r2SCAN predicts that CaS2O6 (#148) has a net magnetic moment μ of 0.00 μB/atom.
r2SCAN predicts that TiHfSc (#59) has a net magnetic moment μ of 0.00 μB/atom.
PBE gives SrCsBr3 (#63) a net magnetic moment μ of 0.00 μB/atom.
r2SCAN predicts that LuTi3B4O12 (#155) has a net magnetic moment μ of 0.15 μB/atom.
HSE06 predicts that AlKH4 (#15) has a net magnetic moment μ of 0.00 μB/atom.
r2SCAN predicts that TiAlCsO4 (#160) has a net magnetic moment μ of 0.00 μB/atom.
r2SCAN predicts that KZn4TlSb4 (Pmc21) has a net magnetic moment μ of 0.00 μB/atom.
r2SCAN predicts that AlB2-type MnB2 (#191) has a net magnetic moment μ of 0.00 μB/atom. When MnB2 (P6/mmm) is measured, the saturation moment per atom is 0.19 μB (per Mn atom, corrected for Mn3B4 impurity).
r2SCAN+rVV10 gives CsBF4 (#121) a net magnetic moment μ of 0.00 μB/atom.
r2SCAN predicts that HfNi2Te2 (#11) has a net magnetic moment μ of 0.00 μB/atom.
r2SCAN predicts that Si4P3H7 (#146) has a net magnetic moment μ of 0.00 μB/atom.
PBE gives BePbSiO4 (#9) a net magnetic moment μ of 0.00 μB/atom.